Calculated properties

[r2SCAN] Li8Hg [I4/mmm, tetragonal]: magnetization M = 0.00 μB per atom
[r2SCAN] Gd3Ni7B2 [P63/mmc, hexagonal] (remark: the magnetic order is undecided): magnetization M = 0.60 μB per atom; vs experiment: saturation moment per atom 1.74 μB (4.2 K, at 7 T)
[r2SCAN] HfSnO4 [Cmmm]: magnetization M = 0.00 μB per atom
[r2SCAN+rVV10] Sc4IrIn3 [P4/mmm]: magnetization M = 0.00 μB per atom